## oxygen vacancy in amorphous mixed In–Zn oxide, metal ratio In:Zn = 5:1, 174-atom sample no. 6
DD-PBE0 + transition-state theory with r2SCAN prefactors results
remark: a learned potential made the glass; not checked against measurements
Ea from an Arrhenius fit of the defect diffusivity over 100–400 °C, charge state +2: 1.28 eV
common logarithm of the pre-exponential diffusion constant D₀ in cm² s⁻¹, charge state +2, 100 to 400 °C: -1.0

## interstitial H in amorphous In-Zn oxide (In:Zn = 2:1), 168-atom sample no. 7
DD-PBE0 + transition-state theory with r2SCAN prefactors results
remark: a learned potential made the glass; the activation energy is too high, to judge by measurements
Ea from an Arrhenius fit of the defect diffusivity over 100–400 °C, charge state +1: 1.21 eV
common logarithm of the pre-exponential diffusion constant D₀ in cm² s⁻¹, charge state +1, 100 to 400 °C: -1.8

## H_i in low-density a-InGaZnO4 (ρ = 4.75 g/cm³), 168-atom sample no. 2
DD-PBE0 + transition-state theory with r2SCAN prefactors results
remark: a learned potential made the glass; the activation energy is too high, to judge by measurements
Ea from an Arrhenius fit of the defect diffusivity over 100–400 °C, charge state +1: 1.67 eV
common logarithm of the pre-exponential diffusion constant D₀ in cm² s⁻¹, charge state +1, 100 to 400 °C: -1.3

## vacant O site in amorphous In–Ga–Zn oxide (In:Ga:Zn = 5:1:6), 162-atom sample no. 7
r2SCAN + transition-state theory results
remark: a learned potential made the glass; not checked against measurements; corrected for the glass's own relaxation
Ea from an Arrhenius fit of the defect diffusivity over 100–400 °C, charge state +2: 1.14 eV
common logarithm of the pre-exponential diffusion constant D₀ in cm² s⁻¹, charge state +2, 100 to 400 °C: -1.7

## H at an interstitial site in amorphous Ga-Zn oxide (Ga:Zn = 1:1 at. ratio), 162-atom sample no. 6
DD-PBE0 + transition-state theory with r2SCAN prefactors results
remark: a learned potential made the glass; the activation energy is too high, to judge by measurements
Ea from an Arrhenius fit of the defect diffusivity over 100–400 °C, charge state +1: 1.22 eV
common logarithm of the pre-exponential diffusion constant D₀ in cm² s⁻¹, charge state +1, 100 to 400 °C: -1.9